Mg2RhPdIn2 (space group P-4m2), (111) surface by r2SCAN meta-GGA => work function 3.86 eV